MS0 run on V6IrAl (space group Pm-3), iridium-site ruthenium (Ru(Ir)), on 1 of 4 sublattice sites finished: electronic density of states near the Fermi level (within about 0.4 eV) = 0.839 states/eV per atom
DFT (LDA) run on BiSeBr, Sb substituting for Se in a sheet, 1 in 12 (remark: doubtful: differences from other cells or methods may come from unequal k-meshes, smearings or other settings) finished: calculated widest band gap in the vicinity of the Fermi level = 1.279 eV, calculated HOMO-LUMO gap = 0.000 eV
hybrid DFT (HSE06) run on FePt3Ga (space group C2/c) finished: net spin moment = 0.84 μB per atom
DFT (r2SCAN) run on SrPdTe (space group P-6m2), neutral strontium vacancy (VSr) (site 1 of 2), 36-atom supercell finished: average displacement of first-nearest-neighbor atoms away from the defect site = 0.013 Å, maximum host-atom displacement = 0.079 Å
PET-OMat-S+D3(BJ) (machine-learned potential) run on ordered InAs0.2Sb0.8 (space group Imm2) finished: incompressibility = 43 GPa
hybrid DFT (HSE06) run on cubic indium(III) nitride, indium-site niobium (NbIn), on 1 of 16 sublattice sites (remark: doubtful) finished: net spin magnetization integrated over the cell = 0.250 Bohr magnetons, highest spin moment of any atom = 0.018 Bohr magnetons
DFT (r2SCAN) run on Mg2SeTe (space group P4/mmm), (110) surface, 8.6 Å film finished: ionization potential = 5.48 eV
optB88-vdW run on Sr2Ca2La4In7Sn (space group Cm), closely spaced dopants (remark: doubtful: it includes the strain energy of another functional's geometry) finished: energy of the pair relative to the two isolated defects = 0.059 eV
vdW-DF-cx run on TaIr (space group P4/mmm), neutral H interstitial, 32-atom cell, Ta-rich (remark: doubtful: it includes the strain energy of another functional's geometry) finished: ΔEf = 0.01 eV
DFT-PBEsol run on FeGa (space group R-3m), iron-site osmium (OsFe) (site 2 of 3), on 1 of 13 sublattice sites finished: lattice parameter along the a axis = 12.26 Å, lattice constant c = 7.632 Å, mean dopant-site bond length (CN = 12) = 2.602 Å, ΔV_atom/V_atom = 1.356 %
hybrid DFT (HSE06) run on BeZn5S3Se3 (space group Cm), sulfur-site tellurium (TeS) (site 2 of 3), on 1 of 9 sublattice sites finished: calculated widest band gap in the vicinity of the Fermi level = 2.831 eV, calculated HOMO-LUMO gap = 2.831 eV
vdW-DF3-opt2 run on Al5NAs4 (space group Cm), (010) surface, 7.7 Å film finished: conduction band minimum below the vacuum level = 4.18 eV
r2SCAN+rVV10 run on Y2C3N6 (space group C2/m), nitrogen-site selenium (SeN) (site 3 of 3), on 1 of 18 sublattice sites finished: energy of substitution = 4.03 eV
DFT (r2SCAN) run on TiPd2Au4 (space group C2/m), titanium-site scandium (ScTi), on 1 of 4 sublattice sites finished: electronic density of states near the Fermi level (within about 0.4 eV) = 0.476 states/eV per atom
DFT (LDA) run on Hf3TiV2Si4Ge2 (space group Pmm2) (remark: doubtful: it includes the strain energy of another functional's geometry) finished: energy relative to the composition-weighted average of Ti2VSi2Ge and Hf2VSi2Ge in their Cmmm forms = 9.230 meV per atom
DD-r2SCANH run on ordered Sc0.875Al0.125N (space group P2/m) finished: calculated widest band gap in the vicinity of the Fermi level = 1.123 eV, calculated HOMO-LUMO gap = 1.123 eV
DFT (r2SCAN) run on Ti5In3 (space group P6_3/mcm), neutral titanium vacancy (VTi) (8-fold site), 32-atom supercell finished: electronic density of states near the Fermi level (within about 0.4 eV) = 1.173 states/eV per atom
MACE-MPA-0 (machine-learned potential) run on Ta2RuCo5 (space group Cmmm), W substituting for Ta, 1 in 8 finished: energy of substitution = 0.63 eV
DFT (r2SCAN) run on YNi4ZnSn2 (space group R-3m), (11-20) surface, 10.5 Å film finished: electronic density of states near the Fermi level (within about 0.2 eV) = 0.595 states/eV per atom
r2SCAN+SOC run on In3B2P2As3 (space group Cm) finished: electronic density of states near the Fermi level (within about 0.4 eV) = 0.041 states/eV per atom
SG4 run on NiAuSnSb, (11-20) film, ≈10-Å-thick layer with the outermost Sn substituted by Ge, indices in the ordered crystal's lattice basis finished: electronic density of states near the Fermi level (within about 0.2 eV) = 0.535 states/eV per atom
GAM run on ordered CdSe0.8Te0.2 (space group I-4) finished: direction-averaged hole mass mh (harmonic mean) = 0.182 m₀
DFT-PBEsol run on Cu7Zn (space group Fm-3m), neutral copper vacancy (VCu) (next to 10 Cu and 2 Zn), 32-atom supercell finished: electronic density of states near the Fermi level (within about 0.4 eV) = 0.304 states/eV per atom
hybrid DFT (HSE06) run on Li3AcAsP (space group C2/m) finished: heat of formation = -1.12 eV/atom